Calculated properties

DD-r2SCAN run on β-Ga2O3, point defect S_O, at the O site with 3 Ga neighbors (average distance 1.91 Å), spin moment 0 μB in the +4 charge state and 1 μB in the +3 charge state, with the +4 charge state in a metastable structure (remark: it has rearranged away from the named sites; the same atoms are lower as another defect; one charge is never the lowest (negative U)) finished: mass-weighted displacement ΔQ between the charge states (+4/+3) = 6.59 amu^½ Å, largest displacement of an atom between the charge states (+4/+3) = 0.64 Å
LC-ωPBE-D3(BJ)/SMD//B3LYP-D4 run on breaking of the Ga-P bond in a cluster model of GaP, GaCl2(H2O)-PH2, on reaction with HBr in the aqueous phase, 3 additional explicit water molecules, 1 M preassociated etchant, incoming ligand binds to the metal first (remark: this method missed its lab check; includes the metal's uptake of water; the metal may hold too few waters) finished: Gibbs energy of the first intermediate relative to the separated reactants (with the bond whole and no new group other than water on the metal, 25 °C) = -9.4 kJ/mol
PW6B95-D3(BJ) on a saddle from the learned potential OrbMol-v2 run on gas-phase ligand exchange Ni(CH2CHCH2)Cp + Al(N(CH3)2)3 → Ni(N(CH3)2)Cp + Al(CH2CHCH2)(N(CH3)2)2 (remark: not checked against measurements; DFT didn't confirm this saddle) finished: transition-state electronic energy relative to the separated reactants (singlet path, step 1 of 2) = -10.8 kJ/mol
r2SCAN+rVV10 run on 2H-MoSe2 (P63/mmc) with Os on 4.17% of the Mo sites (6.7×10²⁰ cm⁻³), bulk layered crystal, periodic array of neutral dopants, at the undoped r2SCAN+rVV10 lattice, a competing form, site symmetry -6m2 (remark: not checked against measurements) finished: energy relative to the preferred form with site symmetry mm2 = 0.29 eV, mean nearest-neighbor distance of Os = 2.500 Å, displacement of Os from the lattice site = 0.00 Å, magnetic moment per dopant = 1.85 μB
HSE06 on r2SCAN geometries run on amorphous 2:1:1 indium-gallium-zinc oxide, O atom (bonded to 1 In, 2 Ga and 1 Zn; 2.76 Å from the defect) at an O vacancy holding one H (charge -1; as H on metal; the missing O was bonded to 2 In and 1 Ga; nearest metals In at 2.0 Å, In at 2.1 Å, Ga at 2.1 Å, Zn at 2.7 Å and Zn at 3.2 Å) (remark: such values missed their lab check; a learned potential made the glass; it may ionize in a larger cell; metals trap two of the electrons, and in HSE06 such forms are almost never as stable as charge +1) finished: quadrupole coupling C_Q of ¹⁷O = -2.74 MHz
LAK on r2SCAN geometries run on amorphous ternary oxide containing indium and zinc in a mole ratio of 2 to 1, O atom (bonded to 4 In; 3.68 Å from the defect) at an O vacancy with one H 4.4 Å away (charge -1; as H on metal; the missing O was bonded to 2 In and 2 Zn; the metals nearest to the vacant site are In at 1.8 Å, In at 2.0 Å, Zn at 2.2 Å, Zn at 3.2 Å and In at 3.5 Å) (remark: such values missed their lab check; a learned potential made the glass; the structure isn't a minimum in HSE06; it may ionize in a larger cell; metals trap two of the electrons, and in HSE06 such forms are almost never as stable as charge +1) finished: quadrupole coupling C_Q of ¹⁷O = 1.77 MHz
r2SCAN+rVV10 run on otherwise clean GaN(10-10) at ε∥ = −1.5%, reaction NH3(g) + CH3* → NH2* + CH4(g) (exchange with a surface group; the molecule's H atom bonds to the surface group's C atom, and the rest of the molecule stays on the surface) at a surface Ga atom, neighbouring N site occupied by H, cell area 1.28 nm² (remark: the saddle covers only a later part of the step) finished: Bader charge of the reacting Ga atom at the transition state = 1.71 e, Bader charge of the reacting C atom at the transition state = -0.44 e, Bader charge of the reacting N atom at the transition state = -1.26 e, Bader charge of the reacting H atom at the transition state = 0.37 e
HSE06 on r2SCAN geometries run on amorphous ternary oxide containing indium and zinc in a mole ratio of 1 to 2, O atom (bonded to 1 In and 3 Zn; 2.84 Å from the defect) at interstitial H (charge -1; as a hydroxyl; nearest metals Zn at 2.3 Å, In at 2.4 Å, Zn at 2.5 Å, Zn at 2.6 Å and In at 3.1 Å) (remark: such values missed their lab check; a learned potential made the glass; it may ionize in a larger cell; metals trap two of the electrons, and in HSE06 such forms are almost never as stable as charge +1; includes a lasting rearrangement of the glass; the sign means little, as η is near 1) finished: quadrupole coupling C_Q of ¹⁷O = 1.52 MHz
DFT-r2SCAN run on monoclinic HfO2, nearest-neighbor C_O–Ta_Hf pair, q = +3, 3-fold coordinated O site, host O–Hf bond lengths 2.04–2.14 Å finished: Bader charge of O (mean over 2 atoms 4.1 Å from the defect's centre) = -1.32 e, Bader charge of Hf (one atom 4.2 Å from the defect's centre) = 2.65 e
r2SCAN+rVV10 run on Ge(100)-(2×1) slab, one SH plus one H per dimer, every SH on the same row side, etch step (*Ge)2(*GeH)Ge(SH) + HBr(g) → (*Ge)(*GeH)GeBr(SH) + *GeH (HBr breaking the Ge-Ge back bond), site Ge with starting Ge–S and Ge–Ge distances of 2.26 and 2.45, 2.46, 2.50 Å, cell 1.28 nm² finished: Ge-Br distance at the transition state (a bond that the reaction forms) = 2.87 Å, Ge-H distance at the transition state (a bond that the reaction forms) = 2.05 Å, Br-H distance at the transition state (a bond that the reaction breaks) = 2.83 Å, Ge-Ge distance at the transition state (a bond that the reaction breaks) = 2.77 Å, lower bound on the transition state's imaginary frequency = 869 cm-1
DFT-r2SCAN run on Se-substituted N dangling bond with two Si back-bonds near the Si3N4/polar GaN interfaces, depth 5.4 Å in a-Si3N4 from interface 1 with the Ga face (0001) of GaN (remark: one site in one model; not checked against measurements) finished: passivation reaction energy (negative if exothermic) exchanging atoms with trigonal Se and N2 molecules (Fermi level at mid-gap of GaN) = 0.74 eV
RPBE//rev-vdW-DF2 run on reaction Al(CH3CH(CH2)CH3)3* → Al(CH3CH(CH2)CH3)2* + CH3CH(CH2)CH3* on Al/Ni-terminated NiAl(110) precovered with 1.8 CH3CH(CH2)CH3 per nm², lateral cell area: 1.64 nm² finished: energy of the transition state relative to the gas-phase reactant = 1.24 eV
r2SCAN ΔSCF on r2SCAN+rVV10 geometries run on bare Pd(111), F atom (bonded to 3 Pd of the surface; one of 2 alike) of reacted XeF2 (split into Xe (on Pd) and 2 × F (on Pd)), coverage 0.95 per nm² (remark: not checked against measurements; other products may be lower) finished: core-level F 1s binding-energy shift (relative to F bonded to Xe in gaseous XeF2, after adding the adsorbate-free surface's work function) = -4.03 eV, initial-state part of the F 1s shift (relative to F bonded to Xe in gaseous XeF2, after adding the adsorbate-free surface's work function) = -0.48 eV, final-state (screening) part of the F 1s shift (relative to F bonded to Xe in gaseous XeF2, after adding the adsorbate-free surface's work function) = -3.55 eV
harmonic transition-state theory on r2SCAN+rVV10//rev-vdW-DF2 run on reaction Rh(cod)(Cp)* → Rh(cod)* + (Cp)* on Rh(211) precovered with 1.1 (Cp) per nm², 1.78 nm² cell, cod: 1,5-cyclooctadiene (remark: the same calculation in rev-vdW-DF2 missed its lab check on clean surfaces' barriers; an adsorbate's ring lies on the surface, and has nearly left its metal; the slab's lower magnetic state isn't used; may be too fast, as any rise to the separated fragments isn't counted) finished: log10 of the forward rate constant in s⁻¹ (200 °C) = 9.7, log10 of the forward rate constant in s⁻¹ (300 °C) = 10.4, log10 of the forward rate constant in s⁻¹ (400 °C) = 10.8
PBEsol on HSE06 geometries run on B1 MgO, point defect Ti_Mg, charge 0, spin 1, about C2h symmetry, nucleus: O with 5 Mg at 2.03 to 2.10 Å and 1 Ti at 2.19 Å, 2.19 Å from the atom with the most spin, mean of 2 alike finished: isotropic ¹⁷O hyperfine coupling a = 2.06 MHz, axial ¹⁷O hyperfine coupling b (A∥ = a + 2b) = 1.92 MHz, quadrupole coupling eQVzz/h of ¹⁷O = -0.41 MHz, net spin on the atom (in its Voronoi cell) = 0.065 electrons
r2SCAN-D4/SMD//B3LYP-D4 run on aqueous cleavage of the Zn-O bond of Zn(OH)(H2O)2-OZn(OH)(H2O)2 (a cluster model of an oxide of In, Ga, Zn or Sn, such as IGZO or ITO) by HO2⁻ (keeping its O-O bond), 3 additional explicit waters, etchant concentration 1 mol/L, via initial coordination of the entering group to the metal (remark: this method missed its lab check; the metal has fewer neighbors than in many solids, so may react far more easily than its film; the metal may hold too few waters; ωB97M-V's barriers on metals are below measured ones; forms with a further bridge, which can be much lower, were left out) finished: Gibbs energy barrier at 25 °C (largest rise from the reactants or any minimum reached first) = 27.6 kJ/mol, log10 of the Eyring rate per bond in s⁻¹ (25 °C, 1 mol/L of etchant) = 8.0
HSE06-D3(BJ)//r2SCAN+rVV10 run on ZrF4 (β polymorph), (-111) surface, reaction Zr* + 4 F* + 3 CH3OH(g) → Zr vacancy + ZrF(OCH3)3(g) + 3 HF(g) at a top Zr atom (originally bonded to 6 F), A = 1.80 nm² per surface cell (remark: r2SCAN+rVV10 missed its lab check on which materials etch) finished: overall reaction energy per atom removed = 3.62 eV
HSE06 on r2SCAN geometries run on amorphous ternary oxide containing indium and gallium in a mole ratio of 1 to 2, O atom (bonded to 2 In and 1 Ga at 1.80 to 2.25 Å), quenched, defect-free, sample ID 6 (remark: such values missed their lab check; a learned potential made the glass) finished: quadrupole coupling C_Q of ¹⁷O = 4.63 MHz
RPBE//rev-vdW-DF2 run on reaction 5 MoO2Cl2(g) + 3 SiCl4(g) + 21 H2(g) → Mo5Si3(s) + 22 HCl(g) + 10 H2O(g) (remark: this method missed its lab check, putting depositions too far uphill) finished: electronic reaction energy = 8.89 eV, reaction free energy with each gas at 1 bar (200 °C) = 7.61 eV, reaction free energy with each gas at 1 bar (300 °C) = 6.96 eV, reaction free energy with each gas at 1 bar (400 °C) = 6.34 eV
PW6B95-D3(BJ)//ωB97X-D3(BJ) run on gas-phase abstraction TaH3Cp2 + NH2 → TaH2Cp2 + NH3 (remark: the same calculation in ωB97M-V missed its lab check on transition metals' reaction enthalpies; strong spin-orbit coupling is left out) finished: reaction enthalpy at 298 K = -181.1 kJ/mol
r2SCAN+rVV10 run on Cd-substituted wurtzite ZnO (8.33% cation-site substitution), (0001) film, εxx = εyy = -2%, single SQS cell (Zn44Cd4O48) (remark: not checked against measurements) finished: longitudinal sound speed along c at open circuit = 6.66 km/s
r2SCAN with half a core hole run on amorphous 3:1:1 indium-gallium-zinc oxide, O atom (neighbours Zn at 1.91 Å (which has 4 O), In at 2.04 Å (4 O), In at 2.11 Å (5 O); 2.33 Å from the defect) at an O vacancy (charge 0; the missing O was bonded to 2 In and 2 Zn; nearest metals Zn at 1.5 Å, In at 1.9 Å, In at 2.3 Å, Zn at 2.3 Å and Zn at 3.5 Å), 1 eV smearing, energy calibration from the experimental ZnO peak position (remark: not checked against measurements; a learned potential made the glass; it may ionize in a larger cell) finished: peak cross-section of the O K-edge absorption (1st of 3 peaks) = 1.20 Mb, peak cross-section of the O K-edge absorption (2nd of 3 peaks) = 0.60 Mb, peak cross-section of the O K-edge absorption (3rd of 3 peaks) = 0.50 Mb
r2SCAN + Landauer transport run on Sn-doped Σ5 (001) twist grain boundary of bcc Mo, substitutional at Mo site, 1.01 solute atoms/nm² (remark: this method missed its lab check on pure metals' clean boundaries; may not be converged) finished: specific resistance added to the clean boundary's = 0.010 fΩ m², specific resistance = 1.12 fΩ m², mean electron reflection probability = 58.2 %, Landauer conductance per area = 0.5171 ×10¹⁵ S/m²
DFT-r2SCAN run on wurtzite BeO, nearest-neighbor Li_Be–H_i pair, q = 0 finished: Bader charge of Be (mean over 5 atoms 2.8 Å from the defect's centre) = 1.72 e, Bader charge of O (mean over 2 atoms 3.1 Å from the defect's centre) = -1.72 e
r2SCAN ΔSCF on r2SCAN+rVV10 geometries run on (101) face of alpha-cristobalite SiO2 carrying 4.9 hydroxyls per square nanometre as single silanols, C atom (in CH3O3Zn; bonded to 3 H and O) of the adsorbed product of the step O-ZnMe* + O3 → O-Zn(OOOMe)* (earlier: ZnMe2 binds at O-H and loses Me as CH4), at a coverage of 0.61/nm² (remark: its lab check passed, but had no case like this; the product may have lower forms) finished: core-level C 1s binding energy (from the vacuum level of the adsorbate-free surface, calibrated to one measured line) = 292.48 eV
DD-RSH-CAM run on alpha-quartz GeO2 (P3121), point defect Be_Ge finished: zero phonon line (electron capture at charge 0) = 4.35 eV, relaxation energy (electron capture at charge 0) = 1.52 eV, mean phonon energy (electron capture at charge 0) = 71 meV, lower bound on the Huang Rhys factor (electron capture at charge 0) = 21.5, classical barrier to nonradiative capture (electron capture at charge 0) = 1.31 eV, emission peak if radiative (electron capture at charge 0) = 2.83 eV
DFT-r2SCAN run on RuSi (Pm-3m), uniaxial strain ⊥ (100), zero transverse strain (remark: run without spin, though a magnetic state lies lower at the highest stress; past the first instability in r2SCAN) finished: volume change (at 30% tensile strain) = 30.0 %, volume change (at 33% tensile strain) = 33.0 %, volume change (at 36% tensile strain) = 36.0 %, volume change (at 39% tensile strain) = 39.0 %, volume change (at 42% tensile strain) = 42.0 %, volume change (at 45% tensile strain) = 45.0 %
r2SCAN with HSE06 band edges run on bixbyite Dy2O3, point defect Ar_i (remark: the carriers may be the host's own; a lower state may be missing; the host's gap may be too narrow; the carriers probably lie mostly on the host's atoms; 4f levels left out) finished: transition level above valence band (0/-1) = 5.21 eV, transition level below conduction band (0/-1) = 0.24 eV
DFT-r2SCAN run on Rh atom dissolved interstitially in amorphous As2Se3, charge +2 e, most stable site in each amorphous cell, cell-averaged (remark: this method missed its lab check; a learned potential made the glass; the guest binds to a flaw of the glass in some cells; charge or spin leaves the guest in some cells) finished: distance from Rh to its nearest atom = 2.40 Å
DFT-r2SCAN run on HfN (Fm-3m), isolated 0.23 nm thick (100) slab, 1 monolayer, 300 K, transport along [011] (remark: not checked against measurements; magnetic here, unlike the bulk, perhaps spuriously; functionals differ widely on its moments; another spin state competes) finished: ballistic conductance per width (Fermi level shifted by -0.2 eV) = 1.89 G₀/nm, ballistic conductance per width (Fermi level shifted by -0.1 eV) = 1.83 G₀/nm, ballistic conductance per width (Fermi level shifted by +0.1 eV) = 1.98 G₀/nm, ballistic conductance per width (Fermi level shifted by +0.2 eV) = 2.34 G₀/nm
DFT-r2SCAN run on cubic Sc2O3, nearest-neighbor N_O–Zr_Sc pair, q = -2, 6-fold coordinated Sc site, host Sc–O bond lengths 2.08–2.16 Å (remark: such values missed their lab check) finished: initial-state O 1s binding-energy shift from the perfect crystal (one atom 2.2 Å from the defect's centre) = -0.42 eV, initial-state O 1s binding-energy shift from the perfect crystal (one atom 2.3 Å from the defect's centre) = -0.35 eV, initial-state O 1s binding-energy shift from the perfect crystal (one atom 2.4 Å from the defect's centre) = -0.54 eV, initial-state O 1s binding-energy shift from the perfect crystal (one atom 2.8 Å from the defect's centre) = -0.28 eV, initial-state O 1s binding-energy shift from the perfect crystal (one atom 3.2 Å from the defect's centre) = -0.34 eV, initial-state O 1s binding-energy shift from the perfect crystal (one atom 3.3 Å from the defect's centre) = -0.42 eV
DFT-r2SCAN run on amorphous 1:3:6 indium-gallium-zinc oxide, Ga atom (with a share of the trapped electrons; neighbours O at 1.86, 1.90, 1.99 and 2.11 Å; nearest metal In at 2.65 Å; 3.57 Å from the defect) at interstitial H (charge -1; as a hydroxyl; nearest metals Zn at 2.6 Å, Zn at 2.6 Å, Zn at 2.6 Å, Ga at 2.7 Å and Zn at 2.7 Å) (remark: a learned potential made the glass; metals trap two of the electrons, and in HSE06 such forms are almost never as stable as charge +1; includes a lasting rearrangement of the glass) finished: gain of s electrons in the atom's sphere (relative to the same atom without the defect) = 0.07